We ran transition-state theory on rev-vdW-DF2//r²SCAN+rVV10 on the reaction Ru(tmm)(CO)3 → Ru(tmm)(CO)2* + CO (Ru(tmm)(CO)3 = tricarbonyl(trimethylenemethane)ruthenium) at a full inhibitor layer of benzotriazole (bound by benzotriazole + OH* → C6H4N3* + H2O; 2.1 per nm²), less one molecule per cell, on amorphous SiO2 with 4.1 OH per nm² (1.45 nm² cell, gas at 10 Pa) (remark: not checked against measurements; a lower path may exist; from a constrained structure, not a true saddle; one patch of a glass that a learned potential made; the reference layer relaxed to a lower form; the slab has a lower form; with estimated vibrations) and found that its log10 of the net rate per site in s⁻¹, ignoring competing reactions (150 °C) is -20.2, its log10 of the net rate per site in s⁻¹, ignoring competing reactions (250 °C) is -16.7 and its log10 of the net rate per site in s⁻¹, ignoring competing reactions (350 °C) is -14.3.